{"compound": "post-titanite CaGe2O5", "method": "DFT-r2SCAN", "bulk elastic modulus [GPa]": 167}